Computed values

Within r²SCAN, Li₂ZnSiTe₄(1 1 2) (#121) is found to have a surface energy of 0.35 J m⁻².

Within r2SCAN+rVV10, copper aluminum ditelluride(1 0 2) (#122) is found to have a surface energy of 0.57 J m⁻².

Within PBEsol, Sc₂AgSi₂(3 0 1) (#127) is found to have a surface energy of 1.58 J m⁻².

monoclinic Cu₆Sn₅(1 0 2) was studied in r²SCAN, where its surface energy equals 0.81 J m⁻².

Within r²SCAN, Ba₂Ag₃InSn₄(1 1 2) (#115) is found to have a surface energy of 0.59 J m⁻².

Within r²SCAN, the (110) surface of Cd4Al6O12Te (I-43m) (remark: may be polar) is found to have a surface energy of 1.46 J m⁻².

Within r²SCAN, the (101) surface of LiCuIn2Te4 (I-4) is found to have a surface energy of 0.37 J m⁻².

Sr₂Al₆O₁₁(0 3 1) (#58) was studied in r2SCAN+rVV10 (remark: may be polar), where its surface energy equals 2.03 J m⁻².

Within r²SCAN, LuTiB₄(101̄3) (#191) is found to have a surface energy of 2.95 J m⁻².

SrCu₂Si₂(1 1 2) (#139) was studied in PBEsol, where its surface energy equals 1.15 J m⁻².

LuCuTe₂(112̄0) (#156) was studied in r²SCAN, where its surface energy equals 0.54 J m⁻².

Within r2SCAN+rVV10, tribromofluoromethane(1 0 0) (#62) is found to have a surface energy of 0.11 J m⁻².

Within r2SCAN+rVV10, calcium stannate(0001) (#148) is found to have a surface energy of 1.10 J m⁻².

Within r²SCAN, the (0001) surface of Li4Sn3O8 (R-3m) (remark: may be polar) is found to have a surface energy of 0.86 J m⁻².

Within r²SCAN, the (0 1 0) surface of ruarsite (RuAsS) is found to have a surface energy of 1.30 J m⁻².

The (310) surface of In3Se4 (Fd-3m) was studied in r2SCAN+rVV10, where its surface energy equals 0.34 J m⁻².